At the DFT-r2SCAN level, ZrCu2Zn10 (Fmmm, No. 69) shows a resistivity–mean free path product along the worst axis of 18.9 ×10⁻¹⁶ Ω m². At the DFT-r2SCAN level, Nb3AuN (Cmcm, No. 63) shows a resistivity–mean free path product along the worst axis of 22.5 ×10⁻¹⁶ Ω m².